Calculated properties

| Compound | Symmetry | Case | Functional | Density of states within about 0.4 eV of the Fermi level [states/eV per atom] |
|---|---|---|---|---|
| C8 Mo1 Si7 | P3m1, trigonal | In-for-Si substitution (site 4 of 7), dopant: In, 14.3% | r2SCAN+rVV10 | 0.160 |